Computed values

Calculations on Ga_Si–Ga_Si in diamond cubic elemental silicon (space group Fd-3m) (charge -1, spin 1/2, about D3d symmetry, nucleus: Si with 4 Si at 2.36 Å, 6.54 Å from the atom with the most spin, mean of 6 alike) with r2SCAN on HSE06 geometries (remark: the isotropic part lacks core polarization) yield an isotropic hyperfine constant a(²⁹Si) of -0.64 MHz and an anisotropic ²⁹Si hyperfine constant b (A∥ = a + 2b) of -0.45 MHz.
With r2SCAN on r2SCAN+rVV10 geometries, we obtain for a T-phase (P42/nmc) ZrO2 (100) film with 8 layers of metal ions and vacuum on both sides (indices referred to a 3.6 × 3.6 × 5.2 Å cell, 1 × (2 N substituting for 3 O) per 37 Å² surface cell on each side) (remark: not checked against measurements; it may have no barrier to the lower form; rough, as the bare film leaves this phase; only metastable) a ΔE_rxn for the bare film reacting with NH3 to release H2O, per 3 O exchanged for 2 N (negative = exothermic) of 4.966 eV.
With B2GP-PLYP-D3(BJ)//ωB97X-D3(BJ), we obtain for gaseous PtF6 (name: platinum hexafluoride) (remark: the singlet is spin-contaminated, so the true gap is probably about twice this) an electronic energy of the singlet state with respect to the triplet state of 0.14 eV.
Calculations on gaseous Si(SiH3)3 (name: tris(silyl)silicon) with PBE0-D3(BJ)//ωB97X-D3(BJ) yield an AIE of 7.30 eV.